{"compound": "bare Pt(111)", "system": "surface Pt atom (bonded to 9 Pt, and to C of the adsorbate; 0.1 Å above the adsorbate-free surface's top heavy atom; one of 2 alike) beside the adsorbed product of the step CoCp(CO)2 → Co(C5H5)(CO)* + CO*, coverage 0.94 per nm²", "method": "PBEsol ΔSCF on r2SCAN+rVV10 geometries", "remark": "its lab check passed, but had no case like this; not fully relaxed in its magnetic state; the product may have lower forms", "Pt 4f7/2 core-level binding energy (CLBE, Fermi-level reference, aligned to one measured peak) [eV]": 71.46, "Pt 4f7/2 core-level shift with respect to the substrate line [eV]": 0.40}